MACE-MPA-0 (machine-learned potential) gives Ba substituting for K (10-fold site) in K3PdH5 (P4/mbm) (1 in 12) a substitutional energy of -0.84 eV.

DFT (r2SCAN) gives As substituting for S (next to 2 S) in NaTlS3 (Cm) (1 in 18) a substitutional energy of 0.08 eV.

DFT (PBEsol) predicts that Se substituting for Te in La5InTe4 (I4/m) (1 in 16) has a substitutional energy of -0.66 eV.

vdW-DF2 gives Sn incorporated on the Al sublattice (Sn$_{Al}$) in Al$_{6}$Ge$_{5}$ (R$\bar{3}$c) (1-in-24 replacement) (remark: doubtful: it includes the strain energy of another functional's geometry) a substitutional energy of 1.26 eV.